Crystal  Symmetry  Case  Functional  Maximum atomic displacement in the host lattice [Å]
monoclinic sodium hydroxide  -  neutral F at an interstitial site, supercell size: 24 atoms  GGA-PBEsol  1.633
FeCr3O6  R3, no. 146  neutral Li at an interstitial site, supercell size: 40 atoms  GGA-PBE  0.178
tellurantimony (antimony(III) telluride)  -  neutral Sb interstitial, supercell size: 35 atoms  r2SCAN+D3(BJ)  0.960
ordered Ge0.375Si0.625  Amm2, no. 38  neutral Cu at an interstitial site, biaxial ε∥ = +1% in (100) ({110} in cubic indices), 32 atoms/cell  GGA-PBEsol  0.081